[r2SCAN+D3(BJ)] ScSbSe3 [P21/m]: mh* (harmonic average over directions) = 0.580 mₑ
[SCAN+rVV10] Mg4N2HF [Imma] (remark: doubtful): mh* (harmonic average over directions) = 0.982 mₑ